{"formula": "AbbA CaB-stacked parallel PtSe2-on-GaSe heterobilayer", "case": "site order bottom to top, uppercase = anion, coherently strained layers", "xc": "rev-vdW-DF2", "remark": "not checked against measurements; sensitive to the choice of valence shells", "stacking energy ΔE referenced to AbbA BcA [meV per unit cell]": -1.24, "d_int (distance between the layers' facing atomic planes) [angstrom]": 3.061}
{"formula": "parallel bilayer of HfS2 on GaS in AbbA AbC stacking", "case": "site order bottom to top, uppercase = anion, coherently strained layers", "xc": "r²SCAN+rVV10", "remark": "not checked against measurements", "stacking energy ΔE referenced to AbbA BcA [meV per unit cell]": 67.58, "d_int (distance between the layers' facing atomic planes) [angstrom]": 3.686, "dipole potential step (upper vacuum relative to lower vacuum) [mV]": -105.4}